compound	symmetry	system	theory	remark	electron affinity χ [eV]	observed
ordered In₁.₅Al₀.₅NAs	Cm	(010) surface, 9.1 Å thick	HSE06	-	4.49	-
BaBiCdF	-	(100) film, thickness t ≈ 9 Å (ordered-cell indices)	HISS	-	2.17	-
Bi₃InSe₆	P2₁/m	(010) surface, 4.1 Å thick	HSE06	-	4.16	-
GaAl4N5	I4/m	(110) surface, 13.7 Å film	r²SCAN+D4	-	2.37	-
ScSe₂	C2/m	(001) surface, 5.2 Å thick	HSE06	-	3.82	-
KNaRbSb	F-43m	(110) surface, 8.6 Å thick	TASK	-	0.41	-
ordered InAs₀.₅Sb₀.₅	Pmc2₁	(110) surface, 11.6 Å thick	TM	-	4.02	-
Cd₂HgO₃	Imm2	(010) surface, 10.8 Å thick	HLE17	-	6.21	-
BiBr₆CdCs	P312	(11-20) surface, 14.5 Å thick	PBEsol	-	3.74	-
CdZn4S2Te3	R3m	(11-20) surface, 6.2 Å film	LDA	-	4.10	-
F₆HgNaRb	P312	(11-20) surface, 8.8 Å thick	PBEsol	-	7.58	-
Ga₆SSeTe₄	Cm	sheet, 2 ML	rVV10	doubtful	4.34	-
ordered PbSe₀.₇₅Te₀.₂₅	Imm2	(100) surface, 6.2 Å thick	PBEsol	-	3.39	-
HgZnS2	Pna21	(010) surface, 11.9 Å film	PBEsol	-	4.50	-
cubic Cs2NaAlF6	Fm-3m	(110) surface, 9.1 Å film	BEEF-vdW	-	2.56	-
TlSe-type STl	-	(100) surface, 7.7 Å thick	LDA	-	4.62	-
Cl₆In₂Zr	C2/m	(001) surface, 22.9 Å thick	r2SCAN	doubtful: the cell may not be fully relaxed	4.15	-
FrScSe₂	P6₃/mmc	(11-20) surface, 10.0 Å thick	N12-SX	-	1.69	-
inverse trirutile Cr₂O₆W	-	(100) surface, 9.1 Å thick	r2SCAN	not the ground state	5.66	-
AuBr₄Rb	P2₁/c	(001) surface, 17.5 Å thick	r2SCAN	-	5.38	-
SiSe2	P-4m2	sheet, 2 layers	SCAN+rVV10	-	3.70	-
InGaBP3	Cm	(010) surface, 7.3 Å film	HSE06	-	4.28	-
At₄Ba₄Pb	-	(001) film, ~11 Å thick, indexed on the ordered crystal's axes, outermost At replaced by Cl	WC	-	2.06	-
FeINaO₆	P312	(11-20) surface, 7.5 Å thick	PBEsol+U	-	6.69	-
hexagonal H₃O₃Y	-	(0001) surface, 5.2 Å thick	r2SCAN	-	1.25	-
Li4IrO4	I4/m	(110) surface, 10.1 Å film	HSE06	not the ground state	2.92	-
ordered CdS₀.₇₅Se₀.₂₅	Pmn2₁	(010) surface, 14.4 Å thick	HSE06	-	4.24	-
Co₂Ge₃O₈	C2/m	(100) surface, 4.8 Å thick	r2SCAN	-	3.60	-
ordered Sn₀.₂Ge₀.₈S₀.₄Se₀.₆	R3m	(11-20) surface, 7.8 Å thick	r2SCAN	doubtful: the cells may differ in a second way, such as a distortion that only some of them made, so their differences needn't come from the stated change	3.97	-
InAlSe2	P-1	(010) surface, 10.1 Å film	PBEsol	-	3.99	-
IrSiTe	P21/c	(010) surface, 12.5 Å film	LDA	-	4.98	-
anatase-type O₂Zr	-	(110) surface, 5.7 Å thick	PBEsol	-	2.81	O2Zr (phase not stated): electron affinity = 2.4 eV